{"formula": "IrRh", "sg": "Pmmn, No. 59", "xc": "r²SCAN+SOC", "mean atomic volume [A^3/atom]": 14.0}